A N_{Al} center in aluminium nitride (q = +2, C3v) was studied in PBEsol at r2SCAN's lattice, where its average N–N bond length over 4 bonds to the defect N equals 1.548 angstrom.